Calculated properties

At the SCAN+rVV10 level, Sc3GaAlN5 (Imm2) shows a hole effective mass (harmonic mean over directions) of 0.435 m0. According to PBEsol, intermetallic Rh7In3 (C2/m, monoclinic) has a mean atomic volume of 15.2 Å³/atom. At the LDA level, the (110) surface of TaNb2Mo3 (P4/mmm) (4.5 Å film) (remark: doubtful: it includes the strain energy of another functional's geometry) shows a surface energy of 3.11 J/m². At the evGW0+BSE level, a 2D form of ClSbSe (P3m1, trigonal) (2L) shows an exciton binding energy (lowest direct state) of 0.329 eV and an optical gap (lowest bright exciton) of 1.685 eV. According to r2SCAN, a (001)-oriented surface of gold tin antimonide AuSnSb (Pbca, orthorhombic) (6.6 Å slab) has an average nearest-neighbour interatomic distance of 2.660 Å, a separation of the film's two opposite outermost atomic planes of 4.115 Å and a shortest nearest-neighbor distance of 2.651 Å. According to MS1, the intermetallic CaLa5Au6 (001) surface (Immm, orthorhombic) (15.7 Å slab) (remark: doubtful) has a DOS within ~0.2 eV of EF of 0.706 states/eV per atom. At the r²SCAN+rVV10 level, ZnMoF6 (C2/m) shows a mean atomic volume of 12.7 Å³/atom. According to PBEsol, the (10-10) surface of Ru2Ir (P-3m1) (9.4 Å film) has a DOS within ~0.2 eV of EF of 1.338 states/eV per atom. According to r2SCAN, a (10-10)-oriented surface of manganese germanide Mn2Ge (P-62m, hexagonal) (5.6 Å slab) (remark: doubtful) has a work function of 4.12 eV. According to PBEsol, neutral Pb_i in Pb7S3Se4 (Cm, monoclinic) (42-atom supercell, elemental reference states) has a formation energy E_f of 2.74 eV. According to PBEsol, AlAs6Ga6InSb2 (Pm, monoclinic) has a theoretical E_gap of 0.00 eV. According to HSE12, L21 Co2MnSn has a DOS within ~0.4 eV of EF of 0.362 states/eV per atom, a spin polarisation in the vicinity of the Fermi level of -51.34 % and a maximum local spin moment of 4.250 μB. In experiments on Co2MnSn (Fm-3m), the ordered moment is 3.6 μB (L2_1, for Mn).